Crystal, System, Method, Remark, Initial-state O 1s binding energy relative to the average for oxygen in the defect-free film [eV], "O 1s binding energy shift in the initial-state approximation, relative to the same atom without the defect [eV]"
amorphous InGaZnO4 cooled from the melt at 3 K/ps, "O atom (bonded to 1 In, 2 Ga and 1 Zn; 3.49 Å from the defect) at interstitial H (charge -1; as a hydroxyl; nearest metals Zn at 2.2 Å, In at 2.6 Å, Ga at 2.6 Å, In at 2.7 Å and In at 2.8 Å)", r2SCAN, "not checked against measurements; a learned potential made the glass; metals trap two of the electrons, and in HSE06 such forms are almost never as stable as charge +1; includes a lasting rearrangement of the glass; without the cell's charged background, about 0.2 eV higher per unit of positive charge; with the core hole its sign may differ", 0.11, 0.03